First-principles data

LAK on r²SCAN geometries run on InGaZnO4 (amorphous), O atom (bonded to 1 In and 2 Ga; 3.12 Å from the defect) at an O vacancy holding two H (charge +2; as one H on metal and a hydroxyl; the missing O was bonded to 3 In and 1 Ga; nearest metals In at 2.1 Å, In at 2.2 Å, Ga at 2.3 Å, In at 2.4 Å and Ga at 3.4 Å) (remark: such values missed their lab check; a learned potential made the glass) finished: nuclear quadrupole coupling constant C_Q of ¹⁷O = 2.88 MHz